DFT results

r2SCAN ΔSCF run on amorphous InGaZnO4 generated with a cooling rate of 3 K/ps, In atom (with a share of the trapped electrons; neighbours O at 2.09, 2.13, 2.16, 2.23 and 2.38 Å; nearest metal In at 2.88 Å; 2.01 Å from the defect) at an O vacancy (charge 0; the missing O was bonded to 3 In; nearest metals In at 1.9 Å, In at 2.0 Å, In at 2.1 Å, Zn at 2.9 Å and Ga at 3.4 Å) (remark: not checked against measurements; a learned potential made the glass) finished: In 3d BE shift vs. mean In BE of the defect-free film = -0.41 eV